When the isolated neutral Zn–Zn diatomic system (lowest electronic state found, the interaction energy over the bare nuclei's repulsion) is calculated with scalar-relativistic r2SCAN (remark: not checked against measurements), the screening function (1.2 Å apart) is 0.00363, the screening function (1.3 Å apart) is 0.00253, the screening function (1.4 Å apart) is 0.00179, the screening function (1.5 Å apart) is 0.00127, the screening function (1.6 Å apart) is 0.000894 and the screening function (1.8 Å apart) is 0.000442. We ran r2SCAN+rVV10 on a free-standing (001) film of 6 cation layers cut from polar orthorhombic (Pca21) HfO2 (polar axis c, 1×2 cell, with 2 × (OH⁻ added on the positive face and H⁺ added on the negative face), doped with 1 Ce for Hf per 52 Å² cell, dopants in the outermost cation layer at the polarization's positive face) (remark: not checked against measurements) and found that its solution energy (taking up fluorite CeO2 and giving off monoclinic HfO2) is -0.384 eV per Ce. When the reaction Sc-O + H2O → Sc-OH + H-O of one molecule with one Sc-O bond in Sc2O3 in non-crystalline form (at one 2.14 Å bond picked as typical, with the attacked Sc bonded to 6 O, and the leaving O to 4 Sc at angles of 97°, 98° and 118° to the bond, at the transition state) is calculated with r2SCAN+rVV10 (remark: a learned potential made the glass; other bonds change too; the attacked bond doesn't fully break), the Bader charge of the attacked Sc is 2.05 e, the Bader charge of the leaving O is -1.41 e, the Bader charge of the molecule's O is -1.32 e and the Bader charge of the transferred H is 0.62 e. We ran ωB97M-V with measured sublimation enthalpies and rev-vdW-DF2's formation energy of the solid on the reaction Ti(N(CH3)2)4(g) + 7/2 [AlH(CH3)2]2(g) → TiAl2(s) + 4 Al(N(CH3)2)(CH3)2(g) + AlH2(CH3)(g) + 5 CH4(g) (remark: this method missed its lab check) and found that its reaction enthalpy at 298 K is -1.88 eV.